[DFT-HSE06] tetragonal Be(HCO3)2 [P4122, tetragonal]: theoretical band gap = 8.11 eV
[r²SCANh] tetragonal BaBeSe2 [I-42d, tetragonal]: theoretical band gap = 2.63 eV
[learned potential, on a structure that it relaxed and DFT didn't] Ni12In10SnBi3 [R3m], (0001) surface, slab: large: adsorption energy of C by a learned potential, on a structure that it relaxed and DFT didn't = 3.41 eV, adsorption energy of CH3 by a learned potential, on a structure that it relaxed and DFT didn't = 0.69 eV, adsorption energy of C less that of CH3 by a learned potential, on a structure that it relaxed and DFT didn't = 2.72 eV
[DFT-r2SCAN] tetragonal Mn6AlSi (112) [P4/mmm, tetragonal]: work function = 4.59 eV
[DFT-r2SCAN] rhombohedral NiHf8Si4Te8 [R-3m, rhombohedral]: volume = 24.1 Å³/atom
[DFT-HSE06] In2SiO5 [C2/c]: theoretical band gap = 3.46 eV
[DFT-r2SCAN] trigonal Li4Sc7Zr10N19 [P-3m1, trigonal]: formation energy = -1.86 eV/atom
[DFT-r2SCAN] triclinic KLa4AlTiTa4O20 (001) [P-1, triclinic]: ionization energy = 6.99 eV